Computed values

YAuAl (Pnma); DFT (r2SCAN); volume per atom 21 Å3/atom
YScTe2 (#164); r2SCAN+rVV10; L* 56; redness (a*) 14; b* (CIELAB color) 3; CIELAB chroma C* 14
ScPdPtAg (#47); DFT (r2SCAN); reflectance at a wavelength of 450 nm 63 %; reflectance at a wavelength of 550 nm 62 %; reflectance at a wavelength of 633 nm 61 %; reflectance at a wavelength of 650 nm 61 %
Rb2Pu2O7 (Imma); hybrid DFT (HSE06); computed band-gap energy 2.2 eV
Li3AtCl2 (#44); r2SCAN with spin–orbit coupling; VB spin splitting 3 meV; α (VB spin splitting) 0.19 eV Å; spin-orbit-induced spin splitting in the conduction band 0.00 meV
Sr2MgPd4Si3 (#115); DFT (r2SCAN); shortest Pd–Si distance 2.46 Å; shortest Mg–Pd distance 2.59 Å; shortest Sr–Pd distance 3.29 Å
Y4HfP5 (#139); DFT (r2SCAN); D(EF) 0.18 per eV per atom
KLuMnS3 (#63); DFT (r2SCAN); effective mass of electrons 3.30 m_e